antiparallel bilayer of GaSe-type AlTe on InSe in AbbA AccA stacking, stacking order: bottom → top, anions: uppercase, in-plane lattices: strained to match by optB86b-vdW (remark: not checked against measurements) → Δφ (electrostatic potential in vacuum, above minus below) 112.1 mV
antiparallel bilayer of PtS2 on GaS midway between AbbA BaC and AbbA CbA stacking, stacking order: bottom → top, anions: uppercase, in-plane lattices: strained to match by HSE06-D3(BJ) on r2SCAN+rVV10 geometries (remark: not checked against measurements) → Δφ (electrostatic potential in vacuum, above minus below) -82.0 mV
AbC AcB-stacked antiparallel bilayer PtSe2, under +4% biaxial strain, stacking listed bottom to top, anions in uppercase by rev-vdW-DF2 (remark: not checked against measurements) → Δφ (electrostatic potential in vacuum, above minus below) 79.0 mV, rigid-layer shear (C) mode frequency 18.5 1/cm, rigid-layer breathing mode frequency 30.9 1/cm, change in average atomic-site electrostatic potential from the bottom layer to the top layer 64.1 mV
5-layer stack of WSe2 in AbA CaC AbA BaB AcA stacking, atomic planes listed from the bottom, A/B/C for anions and a/b/c for cations by HSE06-D3(BJ) on r2SCAN+rVV10 geometries (remark: not checked against measurements) → Δφ (electrostatic potential in vacuum, above minus below) -45.9 mV, out-of-plane 2D polarization (positive upward) -0.406 pC/m
a parallel bilayer of Bi2Se3 on InSe in AbbA CaBcA stacking, sites lettered from the bottom, anions in capitals, strained to a common lattice by HSE06-D3(BJ) on r2SCAN+rVV10 geometries (remark: not checked against measurements; rough at this method's coarser settings) → Δφ (electrostatic potential in vacuum, above minus below) 7.0 mV
AbbA CbA-stacked antiparallel heterobilayer of SnSe2 on GaSe, stacking order: bottom → top, anions: uppercase, in-plane lattices: strained to match by optB86b-vdW (remark: not checked against measurements) → Δφ (electrostatic potential in vacuum, above minus below) -85.0 mV, rigid-layer shear (C) mode frequency 15.6 1/cm, rigid-layer breathing mode frequency 25.5 1/cm
a bilayer of WSSe (S-W-Se from the bottom) on MoSSe (S-Mo-Se from the bottom) in AbA CbC stacking, sites lettered from the bottom, anions in capitals, strained to a common lattice by rev-vdW-DF2 (remark: not checked against measurements) → Δφ (electrostatic potential in vacuum, above minus below) 1396.9 mV, rigid-layer shear (C) mode frequency 12.9 1/cm, rigid-layer breathing mode frequency 27.7 1/cm
AbA CaC configuration of single-layer WSSe atop single-layer MoSe2 with the S face of the S-W-Se sandwich in contact, stacking order: bottom → top, anions: uppercase, in-plane lattices: strained to match by HSE06-D3(BJ) on r2SCAN+rVV10 geometries (remark: not checked against measurements) → Δφ (electrostatic potential in vacuum, above minus below) 762.0 mV
an antiparallel bilayer of SnSe2 on HfSe2 in AbC CbA stacking, sites lettered from the bottom, anions in capitals, strained to a common lattice by rev-vdW-DF2 (remark: not checked against measurements) → Δφ (electrostatic potential in vacuum, above minus below) 30.2 mV
2 QL α-In2Se3 film (AbBcA BaCcB from bottom to top, four-coordinate sides on the outside), out-of-plane pressure of 2 GPa, stacking labeled bottom to top, anions in uppercase by HSE06-D3(BJ) on r2SCAN+rVV10 geometries (remark: not checked against measurements; a layer's own planes slip at some shifts, so it may keep its form only by symmetry) → Δφ (electrostatic potential in vacuum, above minus below) 28.3 mV
parallel heterobilayer of PtSe2 on GaSe with AbbA BcA stacking, stacking order: bottom → top, anions: uppercase, in-plane lattices: strained to match by optB86b-vdW (remark: not checked against measurements) → Δφ (electrostatic potential in vacuum, above minus below) -237.7 mV, rigid-layer shear (C) mode frequency 14.9 1/cm, rigid-layer breathing mode frequency 24.2 1/cm
parallel heterobilayer of HfS2 on GaS with AbbA BcA stacking, stacking order: bottom → top, anions: uppercase, in-plane lattices: strained to match by rev-vdW-DF2 (remark: not checked against measurements) → Δφ (electrostatic potential in vacuum, above minus below) -33.6 mV, rigid-layer shear (C) mode frequency 15.8 1/cm, rigid-layer breathing mode frequency 31.8 1/cm
Janus H-WSTe monolayer (Te-W-S, S facing up) on a single MoSe2 layer in AbA BaB registry, stacking order: bottom → top, anions: uppercase, in-plane lattices: strained to match by rev-vdW-DF2 (remark: not checked against measurements) → Δφ (electrostatic potential in vacuum, above minus below) -1231.7 mV, rigid-layer shear (C) mode frequency 18.9 1/cm, rigid-layer breathing mode frequency 29.1 1/cm
parallel bilayer of SnS2 on H-MoTe2 in AbA CaB stacking, stacking order: bottom → top, anions: uppercase, in-plane lattices: strained to match by HSE06-D3(BJ) on r2SCAN+rVV10 geometries (remark: not checked against measurements) → Δφ (electrostatic potential in vacuum, above minus below) 40.0 mV
bilayer of GaSe-type Ga2SSe (Se-Ga-Ga-S from the bottom) on H-MoTe2 in AbA BccB stacking, stacking order: bottom → top, anions: uppercase, in-plane lattices: strained to match by HSE06-D3(BJ) on r2SCAN+rVV10 geometries (remark: not checked against measurements) → Δφ (electrostatic potential in vacuum, above minus below) -191.0 mV
a parallel bilayer of CdI2-type ZnCl2 on H-MoTe2 in AbA BcA stacking, sites lettered from the bottom, anions in capitals, strained to a common lattice by rev-vdW-DF2 (remark: not checked against measurements) → Δφ (electrostatic potential in vacuum, above minus below) 109.8 mV, rigid-layer shear (C) mode frequency 15.9 1/cm, rigid-layer breathing mode frequency 30.9 1/cm